Computed values

Q: What does PBE give for TaLa3O7 (Cmmm)?
A: The longest Ta–neighbour distance in the first coordination sphere is 2.023 Å.

Q: What does PBEsol give for ferric orthophosphate-II (biaxial ε_∥ = -1%, (001) plane)?
A: The theoretical VBM–CBM gap is 0.00 eV.

Q: What does PBEsol give for MgO (R-3m) (+1.5% biaxial strain in the (0001) plane)?
A: The electron effective mass m* is 0.38 m_0.

Task: estimate the PBE result for LiAsO2 (R-3m).
Answer: hole effective mass (harmonic mean over directions) 1.017 m_0, polycrystalline shear modulus in the Voigt-Reuss-Hill approximation 45.12 GPa, Hill-averaged Young's modulus 117.1 GPa, stiffness matrix element C11 206.2 GPa and stiffness matrix element C12 75.18 GPa